Calculated properties

According to rev-vdW-DF2//r²SCAN+rVV10, the reaction O-H* + Ta(OMe)5 → O-Ta(OMe)4* + MeOH (first ligand exchange) on (101) surface of α-cristobalite SiO2 with 4.9 Q³ silanols per nm² (1.63 nm² supercell) (remark: r2SCAN+rVV10 missed its lab check on barriers) has a barrier height ΔE‡ referenced to the adsorbed reactant state of 0.00 eV, a ΔE‡ relative to separated reactants of -1.32 eV, a reverse barrier height measured from the adsorbed product state of 0.43 eV and a maximum rise in energy from any state to a later one on the full reaction and desorption profile of 0.96 eV.
At the rev-vdW-DF2//r²SCAN+rVV10 level, the reaction GeH3(g) + H* → GeH4(g) (abstraction by a radical) at a surface Ge atom next to Si on hydrogen-terminated Si(001)-2×1 surface (2.36 nm² supercell) (remark: r2SCAN+rVV10 missed its lab check on barriers; a barrierless path may exist) shows a barrier height ΔE‡ referenced to the adsorbed reactant state of 0.00 eV, a ΔE‡ relative to separated reactants of -0.23 eV, a reverse barrier height measured from the adsorbed product state of 0.54 eV and a maximum rise in energy from any state to a later one on the full reaction and desorption profile of 0.18 eV.
According to r²SCAN+rVV10, the reaction O-Sn(OMe)3* + H2O → O-Sn(OH)(OMe)2* + MeOH (co-reactant's ligand exchange; following O-H* + Sn(OMe)4 → O-Sn(OMe)3* + MeOH; the grafted Sn is bonded to two O and one OH of the surface) on hydroxylated β-Ga2O3(010) surface (5.8 terminal OH nm⁻², 5.8 bridging OH nm⁻²) (1.37 nm² surface cell) (remark: this method missed its lab check on barriers) has a forward reaction barrier from the adsorbed state of 1.06 eV, an apparent activation energy (TS relative to the separated reactants) of 0.34 eV and a reverse reaction barrier relative to the adsorbed product state of 0.76 eV.
At the r²SCAN+rVV10 level, the etch step (*N)2(*NH)Si(CH3) + HCl(g) → (*N)2(*NH)SiCl + CH4(g) (HCl replacing CH3) on β-Si3N4(0001) with surface group densities of 6.0 nm⁻² for NH2 and 6.0 nm⁻² for NH (1.50 nm² surface cell) (remark: this method missed its lab check on barriers; a higher saddle may lie on the way; a proton is already shared or passed in the adsorbed state; the saddle may be that of another motion) shows a ΔE‡ relative to the adsorbed reactants of 1.99 eV and a largest forward energy span between any two states of the reaction profile, including desorption of 1.99 eV.
According to rev-vdW-DF2//r²SCAN+rVV10, the etch step (*Ge)SiH2(OH) + HCl(g) → *GeH + SiH2Cl(OH)(g) (HCl breaking the last Si-Ge back bond) on Ge(111), with one H on each top Ge atom (1.25 nm² cell) (remark: r2SCAN+rVV10 missed its lab check on barriers) has a ΔE‡ relative to the adsorbed reactants of 1.22 eV, an E(TS) − E(separated reactants) of 0.91 eV and an activation energy of the reverse reaction starting from the adsorbed products of 1.69 eV.
According to ωB97M-V//r²SCAN+rVV10, the reaction Mg(C5H5)2(g) → MgC5H5* + C5H5* (dissociative adsorption; MgC5H5 goes to the N atom and C5H5 to the Ga atom) at two top atoms that face each other across a trough (bare Ga and bare N) on clean GaN(10-10) (1.32 nm² cell) (remark: r2SCAN+rVV10 missed its lab check on barriers; a higher saddle may lie on the way; a lower path may exist; crowded by its periodic images; the saddle covers only a later part of the step) has an activation energy from the start of the reaction path of 0.36 eV and an apparent activation energy (TS relative to the separated reactants) of -2.40 eV.
According to rev-vdW-DF2//r²SCAN+rVV10, the ligand transfer F* + HfCl4 → Cl* + HfFCl3, which hands Cl to a top Zn atom (originally bonded to 4 F and 1 O) on fluorinated wurtzite ZnO(10-10), with 11.9 F per nm² (1.34 nm² cell) (remark: r2SCAN+rVV10 missed its lab check on barriers; a higher saddle may lie on the way; the saddle may be that of another motion; the surface is metastable, as it has a lower form) has an intrinsic barrier from the adsorbed state of 0.39 eV, an energy of the transition state relative to the isolated reactants of -1.22 eV and an activation energy of the reverse reaction, measured from the adsorbed products of 0.40 eV.
At the RPBE//r²SCAN+rVV10 level, the reaction N2H4(g) → N2H3* + H* (dissociative adsorption; N2H3 goes to the Al atom and H to the N atom) at two bonded surface atoms (bare Al and bare N) on bare AlN (11-20) surface (1.07 nm² supercell) (remark: r2SCAN+rVV10 missed its lab check on barriers) shows a barrier height ΔE‡ referenced to the adsorbed reactant state of 1.49 eV, a ΔE‡ relative to separated reactants of -0.04 eV and a reverse barrier of 1.13 eV.